Calculated properties

[r²SCAN] ScPtCuAl in F-43m: C11 = 180 GPa, C12 = 127 GPa, C44 = 55.2 GPa